Calculations on neutral antimony on the scandium site (SbSc) (3-fold site) in Sc$_3$C$_2$Sb in P6$_3$/mmc (vs. pure elements, 36 atoms/cell) with r2SCAN+SOC (remark: doubtful: it includes the strain energy of another functional's geometry) yield a defect formation enthalpy ΔH$_f$ of 2.33 eV.
Calculations on a neutral native aluminum interstitial ($\mathrm{Al_{i}}$) in CsH$_4$AlO$_2$F$_4$ in C2/c (vs. pure elements, 24 atoms/cell) with DFT-HSE06 yield a defect formation enthalpy ΔH$_f$ of 1.81 eV.
Calculations on a neutral Si interstitial in Zr5TaSi4 in P4/m (30-atom cell, from the pure elements) with DFT-PBEsol yield a defect formation enthalpy ΔH$_f$ of 0.42 eV.
With SCAN, we obtain for a neutral native sulfur interstitial ($\mathrm{S_{i}}$) in Cd$_6$S$_5$Se in Cm (vs. pure elements, 24 atoms/cell) (remark: doubtful: it includes the strain energy of another functional's geometry) a defect formation enthalpy ΔH$_f$ of 1.41 eV.
Calculations on the neutral carbon vacancy (VC) (next to 2 Hf and 4 Ti) in ordered Hf$_{0.5}$Ti$_{1.5}$C in P$\bar{3}$m1 (vs. pure elements, 36 atoms/cell) with PET-OMAD-S (machine-learned potential) yield a defect formation enthalpy ΔH$_f$ of 2.80 eV.
Calculations on neutral cadmium on the mercury site (CdHg) in CdHgZn$_2$Te$_4$ in Amm2 (vs. pure elements, 32 atoms/cell) with DFT-PBEsol yield a defect formation enthalpy ΔH$_f$ of -0.47 eV.
Calculations on the neutral tin vacancy (VSn) in Zr$_5$Sn$_3$Si in P6$_3$/mcm (vs. pure elements, 36 atoms/cell) with DFT (LDA) (remark: doubtful: it includes the strain energy of another functional's geometry) yield a defect formation enthalpy ΔH$_f$ of 4.43 eV.
Calculations on a neutral Mn vacancy (next to 4 Mn and 8 Pd) in Mn3Pd4Zn in I4/mmm (32-atom cell, from the pure elements) with PET-OMat-S (machine-learned potential) yield a defect formation enthalpy ΔH$_f$ of 1.04 eV.